DFT results

Within r²SCAN+SOC, a tellurium-for-antimony substitution in famatinite (Cu<sub>3</sub>SbS<sub>4</sub>) (1-in-4 replacement) is found to have a DOS within ~0.4 eV of E<sub>F</sub> of 0.306 states/eV per atom. A neutral missing iron atom in FeCo<sub>2</sub>Pt [P4mm] (32-atom host supercell) was studied in PBEsol, where its mean outward NN displacement Δr around the defect equals -0.030 angstrom and its greatest distance moved by any host atom equals 0.069 angstrom. A (1 1 0)-oriented surface of ordered YIn<sub>0.2</sub>Al<sub>0.8</sub> [P4/mmm] (7.6 Å slab) was studied in HSE06, where its E<sub>vac</sub> − E<sub>F</sub> equals 3.71 eV. Cs<sub>3</sub>BiTe<sub>3</sub> [R3m] was studied in HSE06, where its mean atomic volume equals 50.9 Å³ per atom.